amorphous form of InGaZnO₄, O atom (bonded to 2 In and 1 Ga; 2.79 Å from the defect) at an O vacancy (charge 0; the missing O was bonded to 2 Ga and 1 Zn; nearest metals Ga at 1.4 Å, Ga at 1.5 Å, Zn at 2.8 Å, In at 2.9 Å and In at 3.4 Å) / HSE06 on r2SCAN geometries (remark: such values missed their lab check; a learned potential made the glass; includes a lasting rearrangement of the glass) / oxygen-17 quadrupolar coupling C_Q 5.18 MHz